{"compound": "C15H12Ag2N4O6S", "space_group": "P-1", "method": "r²SCAN+rVV10 shifted to the HSE06 gap", "refractive index in the long-wavelength limit": 1.85, "optical permittivity ε_opt": 3.43, "RI at 589 nm": 1.91, "optical birefringence (λ → ∞)": 0.345, "double refraction for 589 nm light": 0.390, "Abbe's number": 21}
{"compound": "Cs2UBr6Cl", "space_group": "R-3, rhombohedral", "method": "r²SCAN+U shifted to the HSE06 gap", "calculated onset–gap separation (E_onset − E_gap) [eV]": 0.00, "direct-transition absorption onset at α = 10 × 10⁴ cm⁻¹ [eV]": 1.86, "direct absorption coefficient at 589 nm [per μm]": 0.070, "ideal solar cell efficiency for a 0.5 μm thick absorber with direct absorption only [%]": 23.1}
{"compound": "KBe2B2O4(BO3)", "space_group": "Pmn21", "method": "r²SCAN + SOC", "bandgap (r2SCAN, SOC included) [eV]": 5.53}
{"compound": "LaPd4Pt", "space_group": "Cmmm, orthorhombic", "method": "r²SCAN", "density of states at the Fermi level with spin-orbit coupling [per eV per atom]": 0.76}
{"compound": "ScMoAl", "space_group": "Amm2, orthorhombic", "method": "r²SCAN", "CIELAB lightness": 80, "a* value": 0.00, "CIELAB b* (+ yellow, − blue)": 0.00, "metric chroma C*_ab": 1}
{"compound": "Ba6PtTi5O18", "space_group": "P3m1, trigonal", "method": "r²SCAN", "C11 [GPa]": 243, "C12 [GPa]": 88.4, "C13 [GPa]": 65.2, "C33 [GPa]": 254, "C44 [GPa]": 60.9, "C14 [GPa]": -4.1}
{"compound": "Zr2Ti2N3", "space_group": "C2/m, monoclinic", "method": "r²SCAN", "bulk modulus [GPa]": 220}
{"compound": "HfVCAs", "space_group": "P63mc, hexagonal", "method": "r²SCAN", "CIELAB lightness": 74, "a* value": 2, "CIELAB b* (+ yellow, − blue)": 1, "metric chroma C*_ab": 2}